DFT results

Au on Pd's site in amorphous Pd78Cu6Si16, mean over sites | DFT-r2SCAN (remark: not checked against measurements; a learned potential made the glass; some hops end in hardly any well; sites were chosen for an easy hop of the host's atom) | migration barrier into a neighboring Pd vacancy: 0.25 eV
Ir on Pd's site in amorphous Pd80Si20, mean over sites | PBEsol on r²SCAN geometries (remark: not checked against measurements; a learned potential made the glass; other atoms move most in some hops; some hops don't start from their lowest state; sites were chosen for an easy hop of the host's atom) | migration barrier into a neighboring Pd vacancy: 0.27 eV